Relaxed structures from a DFT study of SiH adsorbed on Si-terminated Mo3Si(110) precovered with 4.4 Cl per nm²

They can include metastable forms and reference structures, such as a clean host or a free molecule. Learned potentials proposed many of the starting structures, and made any amorphous part.

A slab (Cl6HMo48Si25), relaxed in rev-vdW-DF2 with the first 32 atoms held:
80
Lattice="11.9807 0 0 -3.9936 11.2955 0 0 0 22.5" pbc="T T F"
Si 5.99 0 6
Si 9.984 1.412 6
Si 1.997 2.824 6
Si 5.99 4.236 6
Si -1.997 5.648 6
Si 1.997 7.06 6
Si 5.99 8.472 6
Si -1.997 9.884 6
Mo 0.499 0.706 6.865
Mo 3.494 0.706 6.865
Mo -0.499 3.53 6.865
Mo 8.486 3.53 6.865
Mo 4.493 6.354 6.865
Mo 7.488 6.354 6.865
Mo 0.499 9.178 6.865
Mo 3.494 9.178 6.865
Mo 7.987 0.706 7.729
Mo 5.99 2.118 7.729
Mo 3.994 3.53 7.729
Mo 1.997 4.942 7.729
Mo 0 6.354 7.729
Mo -1.997 7.766 7.729
Mo 7.987 9.178 7.729
Mo 5.99 10.589 7.729
Mo 1.498 2.118 8.594
Mo 10.483 2.118 8.594
Mo 6.489 4.942 8.594
Mo 9.485 4.942 8.594
Mo 2.496 7.766 8.594
Mo 5.491 7.766 8.594
Mo -1.498 10.589 8.594
Mo 1.498 10.589 8.594
Si 11.977 -0.001 9.42
Si 3.992 1.411 9.447
Si 7.982 2.824 9.439
Si 0.005 4.235 9.439
Si 3.995 5.648 9.447
Si 7.991 7.061 9.419
Si -0.009 8.464 9.431
Si 4.002 9.891 9.431
Mo 9.427 0.629 10.338
Mo 6.533 0.799 10.335
Mo 5.446 3.443 10.337
Mo 2.542 3.617 10.336
Mo 1.454 6.26 10.335
Mo -1.441 6.431 10.338
Mo -2.535 9.089 10.335
Mo 6.528 9.266 10.335
Mo 1.973 0.682 11.108
Mo 9.984 3.53 11.09
Mo 6.014 6.378 11.108
Mo 3.995 7.773 11.137
Mo 1.997 9.178 11.078
Mo -0.001 10.583 11.137
Mo -0.008 2.12 11.158
Mo 7.995 4.94 11.158
Mo 4.405 1.933 12.111
Mo 7.57 2.305 12.118
Mo 0.418 4.754 12.118
Mo 3.582 5.126 12.111
Mo 8.407 7.608 12.125
Mo -0.402 7.937 12.095
Mo 4.396 10.418 12.095
Mo 7.568 10.745 12.122
Si 5.979 0.035 12.697
Si 9.995 1.372 12.719
Si 2.007 2.857 12.703
Si 5.981 4.203 12.703
Si -2.007 5.687 12.72
Si 2.008 7.025 12.697
Si 6.024 8.519 12.72
Si -2.031 9.837 12.72
Si 7.986 9.177 14.059
Cl 3.173 2.058 14.437
Cl 8.765 2.17 14.421
Cl -0.777 4.889 14.421
Cl 4.815 5 14.437
Cl 0.812 7.81 14.417
Cl 3.182 10.545 14.418
H 7.984 9.184 15.554

A slab (Cl6HMo48Si25), relaxed in rev-vdW-DF2 with the first 32 atoms held:
80
Lattice="11.9807 0 0 -3.9936 11.2955 0 0 0 22.5" pbc="T T F"
Si 5.99 0 6
Si 9.984 1.412 6
Si 1.997 2.824 6
Si 5.99 4.236 6
Si -1.997 5.648 6
Si 1.997 7.06 6
Si 5.99 8.472 6
Si -1.997 9.884 6
Mo 0.499 0.706 6.865
Mo 3.494 0.706 6.865
Mo -0.499 3.53 6.865
Mo 8.486 3.53 6.865
Mo 4.493 6.354 6.865
Mo 7.488 6.354 6.865
Mo 0.499 9.178 6.865
Mo 3.494 9.178 6.865
Mo 7.987 0.706 7.729
Mo 5.99 2.118 7.729
Mo 3.994 3.53 7.729
Mo 1.997 4.942 7.729
Mo 0 6.354 7.729
Mo -1.997 7.766 7.729
Mo 7.987 9.178 7.729
Mo 5.99 10.589 7.729
Mo 1.498 2.118 8.594
Mo 10.483 2.118 8.594
Mo 6.489 4.942 8.594
Mo 9.485 4.942 8.594
Mo 2.496 7.766 8.594
Mo 5.491 7.766 8.594
Mo -1.498 10.589 8.594
Mo 1.498 10.589 8.594
Si 0.002 0.003 9.439
Si 3.992 1.422 9.43
Si 7.976 2.821 9.444
Si 0.018 4.233 9.449
Si 3.985 5.652 9.439
Si 7.99 7.067 9.432
Si 3.995 9.875 9.438
Si 0.019 8.5 9.472
Mo 9.444 0.631 10.315
Mo 6.526 0.805 10.333
Mo 5.442 3.459 10.33
Mo 2.545 3.625 10.342
Mo 1.45 6.281 10.348
Mo -1.478 6.401 10.264
Mo 6.56 9.257 10.319
Mo -2.543 9.1 10.353
Mo 1.984 0.727 11.09
Mo 9.983 3.526 11.101
Mo 6.01 6.358 11.088
Mo -0.01 2.12 11.166
Mo 7.99 4.935 11.158
Mo 4.02 7.755 11.154
Mo 2.048 9.199 11.162
Mo 0.009 10.651 11.159
Mo -0.487 7.799 12.032
Mo 4.482 10.502 12.048
Mo 4.412 1.989 12.091
Mo 3.582 5.137 12.112
Mo 8.412 7.558 12.114
Mo 7.53 10.743 12.12
Mo 7.591 2.291 12.153
Mo 0.409 4.787 12.152
Si 6.122 0.126 12.716
Si 9.959 1.374 12.739
Si 1.987 2.869 12.707
Si 5.989 4.199 12.703
Si -1.958 5.664 12.726
Si 1.905 7.001 12.732
Si 6.008 8.527 12.699
Si -1.947 9.84 12.693
Si 0.7 9.422 13.407
Cl 3.201 2.091 14.423
Cl 4.812 5.017 14.422
Cl 7.239 7.68 14.411
Cl -3.112 10.592 14.415
Cl 8.814 2.167 14.509
Cl -0.798 4.92 14.509
H 0.929 9.842 14.826

A slab (Cl6HMo48Si25), relaxed in rev-vdW-DF2 with the first 32 atoms held:
80
Lattice="11.9807 0 0 -3.9936 11.2955 0 0 0 22.5" pbc="T T F"
Si 5.99 0 6
Si 9.984 1.412 6
Si 1.997 2.824 6
Si 5.99 4.236 6
Si -1.997 5.648 6
Si 1.997 7.06 6
Si 5.99 8.472 6
Si -1.997 9.884 6
Mo 0.499 0.706 6.865
Mo 3.494 0.706 6.865
Mo -0.499 3.53 6.865
Mo 8.486 3.53 6.865
Mo 4.493 6.354 6.865
Mo 7.488 6.354 6.865
Mo 0.499 9.178 6.865
Mo 3.494 9.178 6.865
Mo 7.987 0.706 7.729
Mo 5.99 2.118 7.729
Mo 3.994 3.53 7.729
Mo 1.997 4.942 7.729
Mo 0 6.354 7.729
Mo -1.997 7.766 7.729
Mo 7.987 9.178 7.729
Mo 5.99 10.589 7.729
Mo 1.498 2.118 8.594
Mo 10.483 2.118 8.594
Mo 6.489 4.942 8.594
Mo 9.485 4.942 8.594
Mo 2.496 7.766 8.594
Mo 5.491 7.766 8.594
Mo -1.498 10.589 8.594
Mo 1.498 10.589 8.594
Si 3.99 1.411 9.442
Si 7.99 2.829 9.439
Si 3.996 5.64 9.44
Si 7.997 7.055 9.437
Si -0.019 8.472 9.439
Si 4.006 9.889 9.434
Si 7.987 11.283 9.433
Si -0.019 4.197 9.48
Mo 9.448 0.604 10.339
Mo 6.533 0.781 10.317
Mo 5.418 3.453 10.319
Mo 1.479 6.301 10.261
Mo -1.439 6.42 10.345
Mo -2.554 9.093 10.335
Mo 6.543 9.246 10.329
Mo 2.535 3.605 10.365
Mo 2.01 0.67 11.097
Mo 7.96 4.936 11.136
Mo 5.983 6.362 11.111
Mo 3.993 7.779 11.146
Mo 2.003 9.184 11.09
Mo -0.009 2.029 11.165
Mo 9.939 3.5 11.182
Mo 0.014 10.587 11.162
Mo 0.471 4.919 12.043
Mo 4.452 1.971 12.118
Mo 7.499 2.208 12.057
Mo 3.571 5.158 12.109
Mo 8.363 7.606 12.08
Mo -0.388 7.939 12.105
Mo 4.382 10.412 12.129
Mo 7.564 10.689 12.136
Si 6.01 0.045 12.739
Si 9.849 1.272 12.722
Si 1.936 2.871 12.7
Si 5.979 4.182 12.698
Si -1.925 5.654 12.719
Si 1.952 7.043 12.726
Si 6.045 8.525 12.7
Si -1.994 9.829 12.711
Si -0.612 3.209 13.408
Cl 3.121 2.128 14.416
Cl 4.785 5.053 14.41
Cl 8.958 6.516 14.464
Cl 0.749 7.824 14.482
Cl -3.187 10.51 14.488
Cl 3.159 10.527 14.498
H -0.868 2.797 14.825

A slab (Cl6HMo48Si25), relaxed in rev-vdW-DF2 with the first 32 atoms held:
80
Lattice="11.9807 0 0 -3.9936 11.2955 0 0 0 22.5" pbc="T T F"
Si 5.99 0 6
Si 9.984 1.412 6
Si 1.997 2.824 6
Si 5.99 4.236 6
Si -1.997 5.648 6
Si 1.997 7.06 6
Si 5.99 8.472 6
Si -1.997 9.884 6
Mo 0.499 0.706 6.865
Mo 3.494 0.706 6.865
Mo -0.499 3.53 6.865
Mo 8.486 3.53 6.865
Mo 4.493 6.354 6.865
Mo 7.488 6.354 6.865
Mo 0.499 9.178 6.865
Mo 3.494 9.178 6.865
Mo 7.987 0.706 7.729
Mo 5.99 2.118 7.729
Mo 3.994 3.53 7.729
Mo 1.997 4.942 7.729
Mo 0 6.354 7.729
Mo -1.997 7.766 7.729
Mo 7.987 9.178 7.729
Mo 5.99 10.589 7.729
Mo 1.498 2.118 8.594
Mo 10.483 2.118 8.594
Mo 6.489 4.942 8.594
Mo 9.485 4.942 8.594
Mo 2.496 7.766 8.594
Mo 5.491 7.766 8.594
Mo -1.498 10.589 8.594
Mo 1.498 10.589 8.594
Si 11.972 0.011 9.415
Si 3.994 1.415 9.44
Si 7.994 2.822 9.44
Si 0.006 4.235 9.44
Si 7.991 7.062 9.421
Si 0.002 8.468 9.439
Si 4.006 9.896 9.423
Si 3.994 5.651 9.451
Mo 6.546 0.792 10.312
Mo 5.45 3.442 10.332
Mo 2.541 3.617 10.338
Mo 1.46 6.269 10.341
Mo -1.437 6.429 10.338
Mo -2.53 9.089 10.332
Mo 6.527 9.276 10.317
Mo 9.409 0.617 10.368
Mo 1.978 0.684 11.1
Mo 9.983 3.525 11.094
Mo 6.017 6.371 11.105
Mo 4.016 7.793 11.145
Mo 2.019 9.203 11.11
Mo 0.006 10.597 11.122
Mo -0.001 2.122 11.158
Mo 7.995 4.934 11.157
Mo 4.41 1.956 12.091
Mo 7.554 2.279 12.135
Mo 0.415 4.755 12.118
Mo 3.589 5.126 12.11
Mo 8.427 7.603 12.115
Mo -0.397 7.941 12.082
Mo 7.574 10.738 12.102
Mo 4.332 10.358 12.236
Si 6.009 0.084 12.666
Si 10.005 1.379 12.716
Si 2 2.865 12.705
Si 5.981 4.192 12.708
Si -2.003 5.677 12.721
Si 2.029 7.029 12.698
Si 6.072 8.499 12.682
Si -2.017 9.844 12.716
Si 8.005 9.194 14.047
Cl 3.16 2.064 14.426
Cl 8.79 2.159 14.415
Cl -0.757 4.91 14.425
Cl 4.821 5.02 14.434
Cl 0.856 7.838 14.399
Cl 4.246 10.178 14.633
H 8.029 9.185 15.539
